DFT-HSE06 predicts that the (010) surface of NbO2 (P-1) (8.6 Å film) (remark: doubtful: it includes the strain energy of another functional's geometry) has a surface energy γ of 0.83 J m⁻².